Calculated properties

Ta2PtPd4 (100) surface [C2/m], 4.4 Å thin film; DFT (r2SCAN); γ_surf 2.2 J m-2
HfAu2Al (10-10) surface [P63/mmc], 7.6 Å thin film; WC (remark: doubtful: it includes the strain energy of another functional's geometry); γ_surf 1.9 J m-2
La2TaN3O (100) surface [Immm], 4.0 Å thin film; DFT (LDA) (remark: doubtful: it includes the strain energy of another functional's geometry); γ_surf 1.1 J m-2
Nb6Mo (100) surface [C2/m], 10.2 Å thin film; SOGGA (remark: doubtful: it includes the strain energy of another functional's geometry); γ_surf 2.8 J m-2
Hf6Zn7 (10-11) surface [R-3m], 8.8 Å thin film; DFT (PBEsol); γ_surf 2.0 J m-2
In3AlAs4 (11-20) surface [P3m1], 4.2 Å thin film; DFT (LDA) (remark: doubtful: it includes the strain energy of another functional's geometry); γ_surf 0.5 J m-2
NiAuSn3 [P21/c], (110) surface, 9.2 Å film; HISS (remark: doubtful: it includes the strain energy of another functional's geometry); γ_surf 0.5 J m-2
Sr4GaBi (110) surface [C2/c], 15.1 Å thin film; HSE12 (remark: doubtful: it includes the strain energy of another functional's geometry); γ_surf 0.4 J m-2
Y2NiF8 (110) surface [C2/m], 11.0 Å thin film; r2SCAN+rVV10; γ_surf 1.3 J m-2
Sc4HfAl2 (0001) surface [R-3m], 14.5 Å thin film; DFT (PBEsol); γ_surf 1.3 J m-2
CoAu2AgIn (11-20) surface [P3m1], 8.7 Å thin film; hybrid DFT (HSE06) (remark: doubtful: it includes the strain energy of another functional's geometry); γ_surf 0.8 J m-2
CoGaGe (100) surface [P4/nmm], 11.8 Å thin film; DFT (r2SCAN); γ_surf 1.4 J m-2
TiSn2 (010) surface [Fddd], 7.3 Å thin film; HSEsol (remark: doubtful: it includes the strain energy of another functional's geometry); γ_surf 1.1 J m-2
HfTiAsP (11-20) surface [P-3m1], 5.4 Å thin film; PET-MAD-S 1.6 (machine-learned potential); γ_surf 1.8 J m-2
Sr4Ca3Au2 (010) surface [C2/m], 6.2 Å thin film; DFT (PBEsol); γ_surf 0.5 J m-2
Tl5BiSe4 [C2/m], (010) surface, 4.3 Å film; DFT (PBEsol); γ_surf 0.2 J m-2